DFT results

Formula, Functional, Nearest-neighbour N_ads–Ru_surf distance [Å], Intramolecular N–N bond length of the adsorbed species [Å]
N₂* on Ru(101̄1), rev-vdW-DF2, 2.01, 1.28